CsMnS₃ in P1̄, #2 | r²SCAN+rVV10 | formation energy per atom -0.9 eV per atom
K₂PbP₂O₇ in P1̄, #2 | DFT (r2SCAN) | formation energy per atom -2.3 eV per atom